Computed values

Q: What does HSE06 give for boron substituting for silicon next to sulfur substituting for oxygen in low quartz (silica) (charge 0, spin 1/2, about C1 symmetry, nucleus: Si with 3 O at 1.61 Å and 1 S at 2.09 Å, 2.09 Å from the atom with the most spin) (remark: the isotropic part lacks core polarization)?
A: The isotropic part of the ²⁹Si hyperfine tensor is 28.1 MHz and the anisotropic part b of the silicon-29 hyperfine interaction (where A∥ = a + 2b) is -0.48 MHz.

Q: What does PBEsol on HSE06 geometries give for cadmium substituting for silicon in 4H-silicon carbide (4H polytype, charge +1, spin 3/2, on the hexagonal site of Si, about C3v symmetry, nucleus: Si with 4 C at 1.86 to 1.89 Å, 1.86 Å from the atom with the most spin, mean of 6 alike) (remark: the isotropic part lacks core polarization)?
A: The isotropic part of the ²⁹Si hyperfine tensor is 4.87 MHz and the anisotropic part b of the silicon-29 hyperfine interaction (where A∥ = a + 2b) is -0.40 MHz.

Q: What does DD-PBE0 on HSE06 geometries give for cadmium substituting for silicon in zinc-blende Si0.5Ge0.5 (F-43m, #216) (an ordered alloy, charge 0, spin 1, about C3v symmetry, nucleus: Si with 4 Ge at 2.40 Å, 5.96 Å from the atom with the most spin, mean of 6 alike) (remark: the ground state is unsure; probably depends on the cell's size; the isotropic part lacks core polarization)?
A: The isotropic part of the ²⁹Si hyperfine tensor is -2.53 MHz and the anisotropic part b of the silicon-29 hyperfine interaction (where A∥ = a + 2b) is -1.25 MHz.

Q: What does PBEsol on HSE06 geometries give for lanthanum substituting for hafnium next to phosphorus substituting for silicon in tetragonal hafnium silicate (I4_1/amd, #141) (charge -1, spin 1/2, about C1 symmetry, nucleus: Si with 4 O at 1.62 to 1.63 Å, 3.29 Å from the atom with the most spin) (remark: this charge is never the stable one; the isotropic part lacks core polarization)?
A: The isotropic part of the ²⁹Si hyperfine tensor is 1.21 MHz and the anisotropic part b of the silicon-29 hyperfine interaction (where A∥ = a + 2b) is -0.78 MHz.

Q: What does DD-PBE0 on HSE06 geometries give for zinc at a substitutional site next to interstitial nickel in silicon (charge 0, spin 1, about C3v symmetry, nucleus: Si with 3 Si at 2.34 to 2.36 Å, 1 Ni at 2.49 Å and 1 Zn at 2.51 Å, 2.49 Å from the atom with the most spin, mean of 3 alike) (remark: the ground state is unsure; the isotropic part lacks core polarization)?
A: The isotropic part of the ²⁹Si hyperfine tensor is -37.2 MHz and the anisotropic part b of the silicon-29 hyperfine interaction (where A∥ = a + 2b) is -10.1 MHz.

Task: estimate the DD-PBE0 on HSE06 geometries result for iridium substituting for silicon in beta-silicon nitride (P6_3/m, #176) (charge 0, spin 1/2, about Cs symmetry, nucleus: Si with 4 N at 1.71 to 1.72 Å, 3.14 Å from the atom with the most spin) (remark: the isotropic part lacks core polarization).
Answer: isotropic part of the ²⁹Si hyperfine tensor -11.6 MHz and anisotropic part b of the silicon-29 hyperfine interaction (where A∥ = a + 2b) -1.70 MHz